Simulation summary

1. CdTe (F-43m), under [211] uniaxial tensile stress: r2SCAN meta-GGA d(Cd–Te) of the most stretched bond at tensile strain ε = 0% 2.838 Å, d(Cd–Te) of the most stretched bond at tensile strain ε = 1% 2.845 Å, d(Cd–Te) of the most stretched bond at tensile strain ε = 2.5% 2.854 Å, d(Cd–Te) of the most stretched bond at tensile strain ε = 5% 2.878 Å, d(Cd–Te) of the most stretched bond at tensile strain ε = 7.5% 2.905 Å, d(Cd–Te) of the most stretched bond at tensile strain ε = 10% 2.938 Å